DFT results

Task: estimate the r2SCAN result for an In atom (bonded to 6 O; 3.83 Å from the defect) at an O vacancy (charge 0; the missing O was bonded to 2 Ga and 1 Zn; nearest metals Zn at 1.3 Å, Ga at 1.6 Å, Ga at 1.7 Å, Ga at 3.5 Å and In at 3.8 Å) in amorphous InGaZnO4 of low density (4.75 g/cm³) (remark: not checked against measurements; a learned potential made the glass; with the core hole its sign may differ).
Answer: In 1s XPS binding energy shift (initial-state approximation) referenced to the mean of all In sites in the defect-free film -0.08 eV and In 1s binding energy shift in the initial-state approximation, relative to the same atom without the defect 0.05 eV